DFT results

With DFT-PBEsol, we obtain for TaN (space group No. 187) (WC-type, uniaxial tension along [10-11], other stress components relaxed) a Cauchy stress at 1% tensile strain of 5.71 GPa, a Cauchy stress at 2.5% tensile strain of 13.7 GPa, a Cauchy stress at 5% tensile strain of 25.2 GPa, a Cauchy stress at 7.5% tensile strain of 33.3 GPa, a Cauchy stress at 10% tensile strain of 38.0 GPa and a Cauchy stress at 11.5% tensile strain of 38.6 GPa.
With r2SCAN+rVV10, we obtain for HBr(ads) on clean Cu(111) (intact molecule, surface coverage 1.14 nm^-2) (remark: this method missed its lab check; at best metastable, as a reacted form is lower in r2SCAN+rVV10) an adsorption energy E_ads (negative = exothermic) of -0.31 eV.